Task: estimate the r2SCAN result for tetragonal P42/nmc Hf0.5Zr0.5O2 with La substituting 12.5% of the cation sites and charge-compensating vacancies on 3.12% of the O sites (clamped to the polar phase's (001) plane at -2% biaxial strain, in its own lowest orientation, one quasi-random Hf14Zr14La4O62 cell) (remark: the same calculation in r2SCAN+rVV10 missed its lab check; the tetragonal cell is distorted, and is tetragonal only on average).
Answer: one third of the trace of the static dielectric tensor at fixed strain 33.1, zero-frequency relative permittivity along the film normal at constant strain, with the tetrad axis parallel to the normal 29.6, smallest principal static relative permittivity, strain-clamped 27.8, ε2^S (static, ε1^S ≤ ε2^S ≤ ε3^S, principal values) 33.4 and highest principal component of the static clamped-strain permittivity 38.2

Q: What does HSE06 on r²SCAN geometries give for an In atom (bonded to 6 O; to 5 O without the defect; 2.80 Å from the defect) at interstitial H (charge -1; as a hydroxyl; nearest metals Ga at 2.4 Å, Ga at 2.5 Å, Zn at 2.5 Å, Ga at 2.8 Å and In at 2.8 Å) in a-InGaZnO4 model prepared by cooling at 3 K/ps (remark: such values missed their lab check, which had only other elements; a learned potential made the glass; the structure isn't a minimum in HSE06; metals trap two of the electrons, and in HSE06 such forms are almost never as stable as charge +1; includes a lasting rearrangement of the glass)?
A: The ¹¹⁵In quadrupolar coupling constant C_Q is 103 MHz.

Task: estimate the HSE06 result for a pair made of O-site F and an O vacancy in HZO [Pc] (polar orthorhombic phase, Hf and Zr in alternate (001) planes, charge 0, spin 1/2, on the O site with 2 Hf and 1 Zr at a mean 2.11 Å and the O site with 2 Hf and 2 Zr at a mean 2.19 Å, about C1 symmetry, nucleus: Zr with 6 O at 2.07 to 2.25 Å, with the most spin) (remark: hardly checked against measurements for such a metal; much of the isotropic part may be the PAW potential's error; the isotropic part is numerically unsure by about 3 MHz; the orbital term is left out, and may be large; the isotropic part lacks core polarization).
Answer: a_iso(⁹¹Zr) 28.4 MHz

Q: What does optB88-vdW//rev-vdW-DF2 give for the reaction cod* → cyclo[CH2CH2CHCHCH2CHCHCH]* + H* on Rh(211) (cod: 1,5-cyclooctadiene) (remark: not checked against measurements)?
A: The reaction energy with each species adsorbed separately is -0.35 eV.

Task: estimate the CCSD(T)//PBE0-D3(BJ) result for the gas-phase reaction SiCl3(NHEt) → SiCl3(NH2) + C2H4 (remark: not checked against measurements).
Answer: reaction enthalpy at 298 K 67.6 kJ/mol

Task: estimate the r²SCAN+rVV10 on rev-vdW-DF2 geometries result for an ordered monolayer of the carboxylic acid C19H38O2 (R-COOH → RCOO* + H*, R = octadecyl, H* on a surface anion) on bare monoclinic WO3(001) (3.69 molecules per nm², 2 per cell) (remark: not checked against measurements; protons moved, so the layer isn't quite the equation's product).
Answer: grafting energy per molecule from the vapour onto the ungrafted surface (favourable when negative) -2.85 eV

Q: What does HSE06 on r²SCAN geometries give for heavily titanium-doped β-Ga2O3 (C2/m) with dopants occupying 8.33% of the gallium sites (3.2×10²¹ atoms/cm³) (periodic array of neutral dopants, site beside 6 O, at the undoped r2SCAN lattice, no spin-orbit coupling) (remark: not checked against measurements)?
A: The EV(doped) − EV(undoped) with the host cores aligned is -0.029 eV, the retained spectral weight at the valence band maximum (VBM) is 98 %, the VBM weight on Ti is 0.2 %, the valence-band-edge spin splitting ΔEv (minority − majority) is -0.005 eV, the EC(doped) − EC(undoped) with the host cores aligned is 0.256 eV and the retained spectral weight at the conduction band minimum (CBM) is 93 %.

Task: estimate the r²SCAN+rVV10 result for the reaction iPrOH → C3H7O* + H* (by C-H scission; iPrOH = isopropanol) on clean Cu(111) surface (0.88 nm² cell) (remark: not checked against measurements).
Answer: ΔE_rxn (separated reactants → adsorbed products, surface annealed) 0.12 eV